Simulation summary

At the SevenNet-0 (machine-learned potential) level, ordered CuAlSTe0.5Se0.5 in #1 shows a transverse sound velocity v_t of the polycrystalline aggregate of 2.272 km/s and a θ_D from elastic constants of 272.6 K. At the PET-OMAD-S (machine-learned potential) level, Sc2InN3 in Pmmm shows an E_f of -1.3 eV atom⁻¹. At the DFT-r2SCAN level, Ag4 Au1 Sb1 in #10 shows a volume per atom of 19 Å3/atom. At the PET-OMat-S (machine-learned potential) level, Be2Cd2SeTe3 in Amm2 shows a lowest zone-centre optic mode frequency (negative when imaginary) of 36.36 1/cm, an average κ_L at room temperature of 5.779 W/mK and an isotropic average of the lattice thermal conductivity tensor at room temperature in the absence of isotopic disorder of 5.962 W/mK.